Simulation summary

formula  space group  case  functional  remark  result
TiSi2  Cmcm, #63  P_i defect, secondary low-energy P kick-out site at Si, neighbours 3 Si + 4 Ti, off-site Si relaxation, 0.38 Å from the nearest ideal Si site  r²SCAN  rough, from a coarse k-mesh  relaxation volume 20.0 Å³
reaction Ir(EtCp)(chd)* → Ir(cyclo[C(CHCH3)CHCHCHCH])(chd)* + H* on Ir(211)  -  chd: 1,3-cyclohexadiene  rev-vdW-DF2  this method missed its lab check; an adsorbate's ring lies on the surface, and has nearly left its metal; the saddle is mainly another motion than the bond's breaking  activation barrier relative to the adsorbed reactant 0.31 eV
rhombohedral AlLaO3  -  V_Al–H_i, charge -2, atom: O with 1 Al at 1.81 Å and 4 La at 2.39 to 2.77 Å, 2.0 Å from the defect  r2SCAN ΔSCF  such values missed their lab check  binding-energy shift of the O 1s photoemission peak from its position in the defect-free material -1.11 eV; initial-state O 1s binding-energy shift with respect to the pristine crystal -0.93 eV; final-state relaxation contribution to the O 1s BE shift from the perfect-lattice value -0.18 eV
gas-phase addition Nb((CH3)3CN)(N(CH3)2)3 + BCl3 → Nb(BCl2NC(CH3)3)(N(CH3)2)3Cl  -  -  ωB97X-D3(BJ)  -  Hirshfeld stockholder charge of the first reactant's niobium atom 0.78 e; second reactant's reacting B–Cl bond length 1.74 Å; BO_Mayer(B–Cl) of the reacting bond in reactant 2 1.33; Hirshfeld (stockholder) charge of boron in the second reactant 0.16 e
the aqueous cleavage of the Si-O bond of Si(OH)3-OGa(OH)2(H2O) (a cluster model of a silicate of Ga) by acid hydrolysis with H3O⁺  -  3 further explicit waters, etchant at 1 mol/L, associative path  ωB97M-V/SMD//B3LYP-D4  this method missed its lab check; includes the metal's uptake of water; the metal may hold too few waters; forms with a further bridge, which can be much lower, were left out  Eel(INT2, adduct) − Eel(separated reactants) -73.6 kJ/mol
Al2Au  Fm-3m, #225  Br at a vacancy trap on the Au sublattice, bromine with 8 Al in its first coordination shell  r2SCAN+rVV10 on rescaled r2SCAN geometries  not checked against measurements; the lowest interstitial has a host atom off its site, which may take a high barrier to reach; in the undisturbed crystal it would dissolve less, bind to vacancies much more strongly and perhaps move faster  Eb of interstitial Br to the vacancy (no ZPE, Eb > 0 for attraction) 3.24 eV; Eb(Br–vacancy) for interstitial Br (positive = bound, incl. r²SCAN ZPE) 3.25 eV
a free-standing (101) film of 6 cation layers cut from rutile (P42/mnm) GeO2  -  2×1 cell, with 1 × (O replaced by 2 Cl) on each face per 46 Å² cell  r2SCAN+rVV10  not checked against measurements  mean bond length of Cl bound to 1 cation (at the face with the higher vacuum level) 2.14 Å; mean Bader charge of Cl bound to 1 cation (at the face with the higher vacuum level) -0.48 e; average bond length of 2-fold coordinated O at the surface with the higher vacuum level 1.80 Å; mean Bader charge on O atoms coordinated to 2 cations on the higher-vacuum-level face -1.21 e; average bond length of 3-fold coordinated O at the surface with the higher vacuum level 1.90 Å; mean Bader charge on O atoms coordinated to 3 cations on the higher-vacuum-level face -1.28 e
AlInP2  P-4m2, #115  Mn_Al defect  DD-RSH-CAM  less sure for a partly filled d or f shell; this method missed its lab check  acceptor ionization energy (0/-) 0.27 eV; (0/-) acceptor level below the conduction band 2.11 eV
clean Cu(111)  -  surface Cu atom (bonded to 9 Cu, and to 2 C of the adsorbate; 0.1 Å below the adsorbate-free surface's top heavy atom) beside the adsorbed product of the step C5H5* → C5H4* + H* (earlier: Cp is adsorbed alone), areal coverage of 1.14 per square nanometer  r2SCAN ΔSCF on r2SCAN+rVV10 geometries  its lab check passed, but had no case like this; the product may have lower forms  Cu 2p3/2 BE (vs. EF, one-point calibration to experiment) 932.82 eV; ΔBE(Cu 2p3/2) vs. the substrate peak 0.02 eV; initial-state component of the Cu 2p3/2 binding energy shift with respect to the substrate line 0.04 eV; core-hole screening contribution to the Cu 2p3/2 BE shift relative to the substrate signal -0.02 eV
α-quartz SiO2(10-10) with 7.6 vicinal silanols per nm²  -  etch step (*O)2Si(OH)2 + H2O(g) → (*O)Si(OH)3 + *OH (H2O breaking the Si-O back bond, with a neighbouring group of the surface as the proton's relay; once the site has reacted with 1 H2O), 1.31 nm² cell  r2SCAN+rVV10  not checked against measurements  E_ads of the reactant (negative if bound) -0.68 eV; energy change on forming the product from the separated reactants -0.02 eV; reaction energy E_rxn of product formation at the best site located, referenced to infinitely separated reactants -0.37 eV
2×1-reconstructed Ge(001), otherwise Cl-terminated  -  reaction CH3* + H* → CH4(g) (recombinative desorption) at the two atoms of one dimer (Ge-CH3 and Ge-H), cell cross-section 2.56 nm² parallel to the surface  r2SCAN+rVV10  not checked against measurements  energy change of reaction, final state = separated products 1.16 eV; surface reaction energy excluding product desorption 0.90 eV; product desorption energy 0.25 eV
monoclinic HfO2  P2_1/c, #14  N_O–Sn_Hf, charge 0, spin 1/2, on the O site with 3 Hf at a mean 2.08 Å, about C1 symmetry, nucleus: Sn with 5 O at 2.03 to 2.15 Å and 1 N at 2.06 Å, part of the defect, 2.06 Å from the atom with the most spin  r2SCAN on HSE06 geometries  this charge is never the stable one; the isotropic part lacks core polarization  isotropic component of the tin-119 hyperfine tensor 516 MHz; ¹¹⁹Sn dipolar hyperfine coupling T (A∥ = a_iso + 2T) 10.9 MHz